| Compound | Symmetry | Theory | Calculated bandgap [eV] |
|---|---|---|---|
| tetragonal vanadium monotelluride | No. 129 | HSE06 hybrid DFT | 0.44 |
| AgHf2O3(BO3) | P-1 | HSE06 hybrid DFT | 3.91 |
| monoclinic BeBH4 | No. 12 | HSE06 hybrid DFT | 4.77 |
| trigonal CaIr3 | No. 164 | r2SCAN meta-GGA | 0.00 |